DFT results

CsCl-type RuSi, Ge substituting for Si (Ge<sub>Si</sub>), 1 of 16 replaced by DFT (r2SCAN) => average DOS within approximately ±0.4 eV of the Fermi level 0.131 states/eV per atom
MoRh (R-3m, #166), biaxially strained by -1% in the (0001) plane ({111} in cubic notation) by DFT (PBEsol) => average DOS within approximately ±0.4 eV of the Fermi level 0.952 states/eV per atom